First-principles data

Rb₄HCl₃ [No. 123], -1.5% biaxial strain in the (100) plane | PET-MAD-S 1.6 (machine-learned potential) | energy relative to the unstrained cell 1.501 meV/atom | mean in-plane stress, positive in tension -0.466 GPa
Ga4AlP2As3 [R3m], -1.5% biaxial strain in the (0001) plane | PET-OMat-S+D3(BJ) (machine-learned potential) | energy relative to the unstrained cell 5.121 meV/atom | mean in-plane stress, positive in tension -2.601 GPa
BaPbTeSe [R3m], +1% uniaxial strain along [0001] | RPBE | energy relative to the unstrained cell 0.372 meV/atom | uniaxial stress, positive in tension 0.335 GPa
2H-SiGe, -1.2% biaxial strain in the (11-20) plane | PBEsol | energy relative to the unstrained cell 3.771 meV/atom | mean in-plane stress, positive in tension -2.349 GPa
TaBiBa₂O₆ [No. 148], +2.4% biaxial strain in the (10-10) plane, other dimensions held | PET-OMAD-S+D3(BJ) (machine-learned potential) (remark: doubtful: the cells may differ in a second way, such as a distortion that only some of them made, so their differences needn't come from the stated change) | energy relative to the unstrained cell 14.21 meV/atom | mean in-plane stress, positive in tension 6.141 GPa
Zn₂CdO₃ [No. 8], +2.4% biaxial strain in the (001) plane | PBEsol | energy relative to the unstrained cell 8.158 meV/atom | mean in-plane stress, positive in tension 4.245 GPa
ZnHgSe₂ [No. 156], +0.5% biaxial strain in the (0001) plane | r2SCAN | energy relative to the unstrained cell 0.326 meV/atom | mean in-plane stress, positive in tension 0.458 GPa
TiZrPb₂O₆ [No. 99], +1% uniaxial strain along [100] | PBE | energy relative to the unstrained cell 0.505 meV/atom | uniaxial stress, positive in tension 0.942 GPa